First-principles data

wurtzite-structure GaN with 6.25% cation-site occupancy by silicon and 2.08% charge-compensating metal-site vacancies, stress-free, one quasi-random Ga44Si3N48 cell by HSE06 (remark: not checked against measurements) => longitudinal sound speed along c at open circuit 8.22 km/s
the reaction Pt(CH2CHCH2)2(g) + SiH2I2(g) → PtSi(s) + 2 CH3CHCH2(g) + I2(g) by RPBE//rev-vdW-DF2 (remark: this method missed its lab check, putting depositions too far uphill) => electronic reaction energy -1.70 eV, reaction free energy with each gas at 1 bar (200 °C) -2.33 eV, reaction free energy with each gas at 1 bar (300 °C) -2.49 eV, reaction free energy with each gas at 1 bar (400 °C) -2.64 eV
aqueous reaction of OH⁻ with [In(OH)₃-OSi(OH)₃]⁻ (a cluster representing a silicate of In) that breaks the In–O bond, 3 further explicit waters, etchant at 1 mol/L, hydrolysis by LC-ωPBE-D3(BJ)/SMD//B3LYP-D4 (remark: this method missed its lab check; the change with temperature is unreliable; continuum solvation is poor at so high a charge; the metal has fewer neighbors than in many solids, so may react far more easily than its film; the metal may hold too few waters; ωB97M-V's barriers on metals are below measured ones; forms with a further bridge, which can be much lower, were left out) => log10 of the Eyring rate per bond in s⁻¹ (80 °C, 1 mol/L of etchant) 6.4
low-density non-crystalline InGaZnO₄ (mass density 5.53 g/cm³), O atom (bonded to 3 In and 1 Zn; 3.54 Å from the defect) at interstitial H (charge -1; as a hydroxyl; nearest metals Zn at 2.4 Å, Zn at 2.5 Å, Zn at 2.6 Å, In at 3.3 Å and Ga at 3.4 Å) by HSE06 on r²SCAN geometries (remark: such values missed their lab check; a learned potential made the glass; it may ionize in a larger cell; metals trap two of the electrons, and in HSE06 such forms are almost never as stable as charge +1; includes a lasting rearrangement of the glass) => quadrupole coupling C_Q of ¹⁷O 2.93 MHz
interface model of orthorhombic Hf₀.₅Zr₀.₅O₂(100) on a-SiO₂, Si atom (bonded to 3 O at 1.64 to 1.65 Å and 1 Si at 2.41 Å; 1.4 Å from the defect's centre; 0.8 Å into the amorphous SiO2 from the interface) at an O vacancy (charge 0; 2.1 Å into the amorphous SiO2 from the interface) in a stack by r²SCAN ΔSCF on HSE06 geometries (remark: atoms' shifts narrowly missed their lab check; one small model of the interface; the alloy is an ordered stand-in; the frozen core made Si's shifts 12% too large in test molecules) => core-level Si 2p binding-energy shift (relative to the same atom without the defect) -0.54 eV
polar o-phase (Pca21) ZrO₂ (010) film with 2 layers of metal ions and vacuum on both sides, polar axis c, in-plane lattice relaxed, with areas as cut, bare by r²SCAN+rVV10 (remark: not checked against measurements; the film left that phase as it relaxed, and what it became depends on the search) => mean bond length in cation layer 1 (counted from the surface, mean of both faces) 2.057 Å
Ta substituting for one Mo atom at a depth of 1.2 Å in Si-terminated hexagonal MoSi₂(10-11) by rev-vdW-DF2 => height of Ta above the clean surface's top atoms -1.08 Å, displacement of Ta from the lattice site 0.12 Å, distance from Ta to the nearest Si 2.56 Å, Bader charge of Ta 0.84 e, largest displacement of a host atom 0.08 Å
C₂H₅ on Hf/N-terminated HfN(100) by RPBE//rev-vdW-DF2 (remark: the same calculation in rev-vdW-DF2 missed its lab check; the program warned about an electronic state) => formation energy (against CH4(g) and H2(g)) 1.23 eV
CH₃CH₂CH₃/NiSi(010) (Ni/Si-terminated, axis convention b < a < c) by detailed balance with unit sticking on r²SCAN+rVV10//rev-vdW-DF2 (remark: the same calculation in rev-vdW-DF2 missed its lab check on binding energies) => log10 of the desorption rate constant in s⁻¹ (200 °C) 11.7, log10 of the desorption rate constant in s⁻¹ (300 °C) 12.2, log10 of the desorption rate constant in s⁻¹ (400 °C) 12.5
monoclinic HfO2 (P21/c), Mo on Hf's site, net spin 0 μB at charge +2 and 1 μB at charge +1 by HISS (remark: this method missed its lab check) => transition level above valence band (+2/+1) 2.13 eV, transition level below conduction band (+2/+1) 4.45 eV
tetragonal rutile tin dioxide, Ti substituting for Sn (TiSn) by HSE06 (remark: a charge may not be stable; the carriers may be the host's own; a further charge may be stable; this method missed its lab check) => highest stable charge 2 e
reaction SiBr2Cl* → SiBr2* + Cl* on Si-terminated ZrSi2(021) (axes c < a < b) by r²SCAN+rVV10//rev-vdW-DF2 (remark: not checked against measurements) => reaction energy (each species adsorbed separately) -0.77 eV
gaseous ZnC5H13NO, the monomer of Zn4(dmae)4(Me)4, from the crystal with space group P42/n, 2 formula units per primitive cell by rev-vdW-DF2 => dipole moment 4.01 D, lowest harmonic wavenumber 25 cm-1
reaction Mo(Cp)* → Mo(cyclo[CCHCHCHCH])* + H* on Mo/N-terminated β-Mo2N(001) by harmonic transition-state theory on optB88-vdW//rev-vdW-DF2 (remark: the same calculation in rev-vdW-DF2 missed its lab check on barriers) => log10 of the forward rate constant in s⁻¹ (200 °C) 5.3, log10 of the forward rate constant in s⁻¹ (300 °C) 6.5, log10 of the forward rate constant in s⁻¹ (400 °C) 7.4, log10 of the backward rate constant in s⁻¹ (300 °C, per site at unit coverages) 7.1
LuRuGe (Pnma), r2SCAN structure, axes b < a < c by HSE06 => product ρλ of resistivity and mean free path (constant mean free path, along a) 30.1 ×10⁻¹⁶ Ω m², product ρλ of resistivity and mean free path (constant mean free path, along b) 10.1 ×10⁻¹⁶ Ω m², product ρλ of resistivity and mean free path (constant mean free path, along c) 15.4 ×10⁻¹⁶ Ω m², product ρλ of resistivity and mean free path (constant mean free path, from the conductivity's mean over directions) 15.2 ×10⁻¹⁶ Ω m²
*SiH₃SiH₂ → *SiH₃ + *SiH₂ on the Si-terminated (10-12) facet of NbSi₂ by rev-vdW-DF2 (remark: the surface itself rearranges; the barrier may be far too high, as the path may not begin at the reactant's lowest pose) => Si-Si distance in the transition state (breaking bond) 3.87 Å, magnitude of the transition state's imaginary frequency (rigid slab) 102 cm-1, net Bader charge on the adsorbate in the transition state -0.62 e, zero-point correction to the forward barrier 0.00 eV